{"formula": "pyrite-type SiN₂", "case": "C substituting for N", "xc": "r2SCAN with HSE06 band edges", "remark": "further charges may be stable", "N_unpaired (q = +1)": 2, "N_unpaired (q = 0)": 1, "N_unpaired (q = -1)": 0.00}
{"formula": "orthorhombic Ta₂Pt₃Se₈", "sg": "Pbam", "case": "interstitial Ta", "xc": "r2SCAN with HSE06 band edges", "remark": "further charges may be stable", "N_unpaired (q = +3)": 2, "N_unpaired (q = +2)": 3}